Simulation summary

With GGA-PBEsol, we obtain for NdFeNi4 intermetallic (No. 187) (-1.2% uniaxial strain along [0001]) a volume per atom of 13.4 Å³ per atom.